Calculated properties

AlFe2Zr2 [No. 71], uniaxial [100] strain of -1.5%
functional: HSE12
N(E) within ~0.2 eV of E_F: 0.393 states/eV per atom
energy relative to the unstrained structure: 1.853 meV atom⁻¹
uniaxial tensile stress (negative in compression): -2.692 GPa

PbHgCu2SSe3 [No. 8]
functional: GGA-PBEsol
N(E) within ~0.2 eV of E_F: 0.296 states/eV per atom
shear modulus (VRH average): 17.79 GPa
aggregate Young's modulus Y (VRH): 48.63 GPa
Poisson's ratio (Hill): 0.367
speed of sound (longitudinal, polycrystalline): 3.497 km s⁻¹
transverse sound velocity v_t of the polycrystalline aggregate: 1.601 km s⁻¹

InAl2P3 [Immm]
functional: HSE
N(E) within ~0.2 eV of E_F: 0.339 states/eV per atom

Ga2Ir [No. 71], lattice fixed to that of IrAl2
functional: HSE
N(E) within ~0.2 eV of E_F: 0.132 states/eV per atom

ZrTiMo2Si2 [P4mm]
functional: r2SCAN-L
N(E) within ~0.2 eV of E_F: 0.646 states/eV per atom

Zr2SiAsTe2 [No. 115], biaxial ε_∥ = +2.25%, (001) plane
functional: r2SCAN+D3(BJ)
N(E) within ~0.2 eV of E_F: 0.221 states/eV per atom
energy relative to the unstrained structure: 12.47 meV atom⁻¹
mean in-plane normal stress in the tension-positive convention: 3.722 GPa

W3Mo [No. 10]
functional: r²SCAN
N(E) within ~0.2 eV of E_F: 0.427 states/eV per atom
avg. Fermi velocity v_F: 7.942 10⁵ m/s
directionally averaged bare plasma frequency: 7.593 eV
bulk resistivity × MFP, directional mean: 8.160 10⁻¹⁶ Ω m²

Al2Ga3AsSb4 [No. 160], uniaxial [0001] strain of -2.4%
functional: DFT-LDA
N(E) within ~0.2 eV of E_F: 0.054 states/eV per atom

AlZn3Ni4 [No. 139], at 2.5 gigapascals
functional: WC
N(E) within ~0.2 eV of E_F: 0.378 states/eV per atom

ZnSr4 [No. 87]
functional: HSE
N(E) within ~0.2 eV of E_F: 1.048 states/eV per atom

Ni3Mg2Si [No. 166]
functional: HSE
N(E) within ~0.2 eV of E_F: 0.243 states/eV per atom

Ca4GaP [P4/mmm]
functional: r²SCAN
N(E) within ~0.2 eV of E_F: 0.368 states/eV per atom